DFT results

When Ru2IrCo3Ni2 (Pmmm) (+1.5% biaxial strain in the (001) plane) is calculated with PET-OMat-S (machine-learned potential), the average volume per atom is 12.3 Å³ per atom.
When Cr3Ge (Pm-3n) (-0.5% uniaxial strain along [111]) is calculated with AM05, the average volume per atom is 11.5 Å³ per atom.